Calculated properties

According to DFT (LDA), the (11-20) surface of CuZnOS (space group P3m1) (5.0 Å film) has a surface formation energy of 1.0 J/m^2.